Simulation summary

With r2SCAN+rVV10, we obtain for a vacuum-separated Hf0.5Zr0.5O2 (100) slab containing 6 cation planes and constructed from the nonpolar orthorhombic structure (space group Pbcn) (indexed using lattice parameters 4.9, 5.7 and 5.2 Å, alternating planes of hafnium and zirconium, uptake of 1 HF per 30 Å² cell on each face) (remark: not checked against measurements; sensitive to the arrangement of H) a magnitude of the difference between its faces' vacuum levels of 0.01 eV.